Relaxed structures from a DFT study of Mg on C's site next to O on C's site in C (Fd-3m)

They can include metastable forms, forms that only their symmetry keeps from distorting, and reference structures, such as a clean host or a free molecule. Many lattices were held, and may come from another functional. Learned potentials proposed many of the starting structures, and made any amorphous part.

A supercell with the defect (214 C, 1 Mg and 1 O atoms, charge +2, net moment 2 μB), relaxed in HSE06:
216
Lattice="0 0 10.6793 0 -10.6793 0 10.6793 0 0" pbc="T T T"
C 4.009 -10.233 0.447
C 7.557 -10.245 0.442
C 5.778 -8.449 0.446
C 9.355 -8.447 0.441
C 0.448 -6.671 0.448
C 4.01 -6.668 0.447
C 7.559 -6.668 0.446
C 2.229 -4.898 0.446
C 5.778 -4.9 0.447
C 9.343 -4.899 0.447
C 0.445 -3.126 0.445
C 4.008 -3.119 0.446
C 2.236 -1.335 0.445
C 5.781 -1.338 0.448
C 2.256 -8.425 0.451
C 7.535 -3.146 0.451
C 0.622 -10.073 0.622
C 9.183 -1.512 0.622
C 3.127 -9.34 1.342
C 6.669 -9.336 1.339
C 1.341 -7.554 1.341
C 4.894 -7.56 1.338
C 8.446 -7.559 1.339
C 3.117 -5.783 1.337
C 6.67 -5.784 1.339
C 10.235 -5.785 1.337
C 1.337 -4.008 1.336
C 4.893 -4.007 1.337
C 8.45 -4.017 1.342
C 3.118 -2.227 1.336
C 6.664 -2.231 1.341
C 4.895 -0.445 1.337
C 10.247 -9.323 1.365
C 10.226 -2.256 1.366
C 8.433 -0.458 1.365
C 1.366 -0.437 1.366
C 5.783 -10.236 2.227
C 9.347 -10.237 2.237
C 4.01 -8.45 2.229
C 7.564 -8.454 2.227
C 2.23 -6.669 2.229
C 5.784 -6.674 2.227
C 9.346 -6.672 2.227
C 0.446 -4.898 2.228
C 4.005 -4.894 2.226
C 7.56 -4.9 2.23
C 2.226 -3.115 2.225
C 5.779 -3.12 2.229
C 0.445 -1.335 2.235
C 4.008 -1.336 2.228
C 2.258 -10.232 2.257
C 0.452 -8.425 2.255
C 9.342 -3.148 2.258
C 7.535 -1.342 2.256
C 1.342 -9.34 3.127
C 4.896 -9.342 3.117
C 8.454 -9.344 3.118
C 3.117 -7.562 3.117
C 6.673 -7.563 3.116
C 10.235 -7.552 3.128
C 1.338 -5.783 3.117
C 4.894 -5.784 3.116
C 8.452 -5.786 3.117
C 3.115 -4.005 3.115
C 6.672 -4.007 3.117
C 10.235 -4.02 3.129
C 1.337 -2.227 3.117
C 4.893 -2.228 3.117
C 8.45 -2.232 3.127
C 3.13 -0.445 3.129
C 6.661 -0.445 3.128
C 10.236 -0.447 3.121
C 0.448 -10.233 4.008
C 4.011 -10.234 4.011
C 7.561 -10.234 4.006
C 2.23 -8.45 4.01
C 5.785 -8.453 4.004
C 9.344 -8.451 4.006
C 0.447 -6.668 4.01
C 4.006 -6.673 4.006
C 7.563 -6.674 4.004
C 2.227 -4.894 4.004
C 5.783 -4.896 4.006
C 9.344 -4.901 4.011
C 0.447 -3.119 4.008
C 4.005 -3.117 4.004
C 7.56 -3.12 4.01
C 2.229 -1.336 4.007
C 5.778 -1.337 4.01
C 9.343 -1.338 4.008
C 3.117 -9.342 4.896
C 6.671 -9.342 4.892
C 10.235 -9.342 4.892
C 1.339 -7.56 4.894
C 4.894 -7.563 4.894
C 8.452 -7.561 4.892
C 3.116 -5.784 4.894
C 6.673 -5.784 4.894
C 10.235 -5.784 4.893
C 1.338 -4.007 4.893
C 4.894 -4.006 4.894
C 8.452 -4.007 4.896
C 3.117 -2.228 4.893
C 6.671 -2.229 4.894
C 10.235 -2.227 4.894
C 1.337 -0.445 4.894
C 4.894 -0.445 4.893
C 8.452 -0.446 4.892
C 2.228 -10.236 5.782
C 5.776 -10.232 5.776
C 9.342 -10.232 5.775
C 4.005 -8.453 5.784
C 0.446 -8.449 5.778
C 7.559 -8.449 5.777
C 2.227 -6.674 5.784
C 5.783 -6.673 5.783
C 9.342 -6.666 5.776
C 0.447 -4.9 5.777
C 4.006 -4.896 5.783
C 7.563 -4.894 5.784
C 2.23 -3.12 5.778
C 5.784 -3.117 5.784
C 9.346 -3.118 5.782
C 0.448 -1.338 5.78
C 4.01 -1.337 5.777
C 7.559 -1.336 5.778
C 1.339 -9.336 6.669
C 4.892 -9.342 6.671
C 8.45 -9.34 6.656
C 3.116 -7.563 6.673
C 6.672 -7.562 6.671
C 10.237 -7.543 6.653
C 1.339 -5.784 6.67
C 4.894 -5.784 6.673
C 8.452 -5.782 6.671
C 3.117 -4.007 6.672
C 6.673 -4.006 6.673
C 10.235 -4.018 6.661
C 1.342 -2.231 6.663
C 4.894 -2.229 6.67
C 8.447 -2.229 6.669
C 3.128 -0.445 6.661
C 6.653 -0.448 6.653
C 10.233 -0.443 6.663
C 7.528 -10.229 7.527
C 9.339 -8.417 7.527
C 0.452 -3.146 7.534
C 2.256 -1.342 7.534
C 0.442 -10.245 7.557
C 4.007 -10.234 7.56
C 2.227 -8.454 7.564
C 5.778 -8.449 7.559
C 0.446 -6.668 7.559
C 4.005 -6.674 7.562
C 7.559 -6.668 7.559
C 2.23 -4.9 7.56
C 5.785 -4.894 7.562
C 9.344 -4.897 7.56
C 4.011 -3.12 7.56
C 7.564 -3.117 7.564
C 5.778 -1.336 7.559
C 9.355 -1.331 7.557
C 6.657 -9.34 8.45
C 10.265 -9.254 8.364
C 1.339 -7.559 8.446
C 8.45 -7.547 8.45
C 1.342 -4.017 8.45
C 10.247 -2.256 8.433
C 3.128 -2.232 8.45
C 6.669 -2.229 8.446
C 1.366 -0.458 8.433
C 8.364 -0.475 8.364
C 3.118 -9.344 8.453
C 4.892 -7.561 8.452
C 3.117 -5.786 8.451
C 6.671 -5.782 8.452
C 10.235 -5.782 8.451
C 4.896 -4.007 8.451
C 8.454 -4.008 8.453
C 4.892 -0.446 8.451
O 9.157 -10.046 9.156
C 0.624 -1.514 9.181
C 2.238 -10.237 9.346
C 5.776 -10.232 9.342
C 4.007 -8.451 9.344
C 7.527 -8.417 9.339
C 2.228 -6.673 9.345
C 5.776 -6.666 9.342
C 9.342 -6.666 9.342
C 0.448 -4.899 9.343
C 4.011 -4.901 9.344
C 7.561 -4.897 9.344
C 2.258 -3.148 9.341
C 5.783 -3.118 9.346
C 9.347 -3.128 9.346
C 4.009 -1.338 9.343
C 0.441 -8.447 9.354
C 7.557 -1.331 9.354
C 1.366 -9.323 10.246
C 4.892 -9.342 10.235
C 3.128 -7.552 10.234
C 10.232 -7.554 10.232
C 6.653 -7.543 10.237
C 1.337 -5.785 10.234
C 4.894 -5.784 10.234
C 8.452 -5.782 10.235
C 3.13 -4.02 10.234
C 6.662 -4.018 10.234
C 10.236 -4.012 10.236
C 1.367 -2.257 10.226
C 8.433 -2.256 10.247
C 4.895 -2.227 10.234
C 3.122 -0.447 10.236
C 6.664 -0.443 10.232
Mg 10.182 -0.393 10.177
C 8.364 -9.253 10.266
